| Formula | Symmetry | Case | Method | Remark | Result |
|---|---|---|---|---|---|
| Mg2Ti3 | Cmcm | - | r2SCAN | - | volume 19.3 Å3/atom |
| MgPd2V2 | I4/mmm | double counting: fixed, bands: r2scan, kelvin: 600 | r2SCAN+DMFT at 600 K with a fixed double counting, paramagnetic | - | DMFT spectral gap in the paramagnetic state 0.0 eV; m*/m_DFT from DMFT 1.50; DMFT electronic specific heat coefficient per formula unit 26.0 mJ/(mol K²); maximum persistent local moment μ_loc (one Cartesian component, paramagnetic DMFT) 0.50 Bohr magnetons; largest DMFT instantaneous on-site magnetic moment (z component) 1.94 Bohr magnetons |
| wurtzite-derived N3PZn2 | - | - | diffusion Monte Carlo on cohesion (with LDA's fixed nodes) | - | cohesive energy E_coh from diffusion quantum Monte Carlo 4.01 eV per atom |
| O8Ru3 | P21/c | - | r2SCAN | - | modulus of rigidity (G) 66 GPa; elastic modulus (E) 167 GPa |
| L10 NiPd | - | - | PBEsol | - | K_0 211 GPa |
| ScCo2In | Fm-3m | - | r2SCAN | - | max. atomic moment 1.44 Bohr magnetons; magnetisation μ_0M 0.00 T; magnitude of the spin polarization at the Fermi level 0.00 %; energetic preference for ferromagnetism over the lowest-lying alternative ordering -138 meV per magnetic atom |
| O5TiZn3 | Pmn21 | - | r2SCAN | - | E_form -2.18 eV per atom |
| Bi2NP | P1 | - | r2SCAN+rVV10 | - | E_form -0.11 eV per atom |
| Fe3TcO8 | C2 | (20-1) surface | r2SCAN | - | surface energy σ 0.36 J m⁻² |
| Rh(NO2)3 | P63 | - | HSE06 | - | theoretical direct gap E_g^dir 4.80 eV |
| As3La4 | I-43d | - | r2SCAN+rVV10 | - | mass per unit volume 6.70 g/cm3; atomization energy per atom 5.28 eV per atom; electronic DOS g(E_F) 1.054 per eV per atom |
| Tm3B49C7 | P1 | (11-2) surface | r2SCAN | - | surface energy σ 2.63 J m⁻² |
| PdScAlTe5 | P-1 | - | r2SCAN+rVV10 | - | E_form -0.61 eV per atom |
| LaS3Se3Tm3 | I213 | - | HSE06 | 4f levels left out | theoretical direct gap E_g^dir 2.88 eV |
| AgAu6Ba2 | Cmcm | - | r2SCAN | - | mass per unit volume 12.61 g/cm3; E_hull (compound itself excluded from the hull) 94 meV/atom; atomization energy per atom 3.54 eV per atom; electronic DOS g(E_F) 0.37 per eV per atom |
| AgB3Zr2 | R3m | - | r2SCAN | - | theoretical electronic band gap 0.00 eV |